First-principles data

Formula & Space group & System & Theory & Remark & Isotropic ³¹P hyperfine coupling constant [MHz] & Axial hyperfine parameter b of phosphorus-31 (with A∥ = a + 2b) [MHz] \\
\hline
4H-SiC & - & complex of silicon-site magnesium and silicon-site phosphorus (MgSi–PSi), 4H polytype, charge +1, spin 1, on the quasi-cubic site of Si and the quasi-cubic site of Si, about C1 symmetry, nucleus: P with 4 C at 1.75 to 1.83 Å, part of the defect, 3.79 Å from the atom with the most spin & HSE06 & the isotropic part lacks core polarization & -3.76 & 0.41 \\
zinc-blende GaP & F-43m & Si on Ga's site next to Si on Ga's site, charge +1, spin 1/2, about C2v symmetry, nucleus: P with 2 Si at 2.30 to 2.31 Å and 2 Ga at 2.42 Å, 2.3 Å from the atom with the most spin & r2SCAN on HSE06 geometries & the isotropic part lacks core polarization & 699 & -22.5 \\
zinc-blende InP & - & complex of phosphorus-site carbon and a phosphorus-on-indium antisite (CP–PIn), charge 0, spin 1/2, about Cs symmetry, nucleus: P with 4 In at 2.56 to 2.57 Å, 4.33 Å from the atom with the most spin & HSE06 & the isotropic part lacks core polarization & 88.5 & 8.04 \\